Calculated properties

When a parallel two-layer stack of MgCl2 on PtSe2 during interlayer slip from the AbC AbC state to the AbC BcA state (stacking order: bottom → top, anions: uppercase, in-plane lattices: strained to match) is calculated with LDA (remark: not checked against measurements), the lattice constant is 3.636 Å, the change in the electrostatic potential step (vacuum above minus below) is -98.4 mV, the switchable 2D polarization (half the magnitude of the change in the vertical dipole per area) is 0.436 pC/m, the sliding barrier (out of AbC BcA stacking) is 13.74 meV per unit cell, the sliding barrier per area (out of AbC BcA stacking) is 1.200 meV/Å² and the sliding barrier (out of AbC AbC stacking) is 9.79 meV per unit cell. We ran r2SCAN+rVV10 on a bilayer of GaSe-type GaInTe2 (Te-Ga-In-Te from the bottom) on GaSe-type GaInTe2 (Te-In-Ga-Te from the bottom) sliding from AbbA BaaB to AbbA CbbC stacking (stacking order: bottom → top, anions: uppercase) (remark: not checked against measurements) and found that its lattice constant (fixed at the lone layer's) is 4.176 Å, its magnitude of the electrostatic potential step across a lone GaSe-type GaInTe2 layer on this lattice is 0.125 V, its interlayer binding energy (in AbbA CbbC stacking) is 14.43 meV/Å², its sliding barrier (out of AbbA CbbC stacking) is 22.96 meV per unit cell, its sliding barrier per area (out of AbbA CbbC stacking) is 1.520 meV/Å² and its sliding barrier (out of AbbA BaaB stacking) is 19.46 meV per unit cell.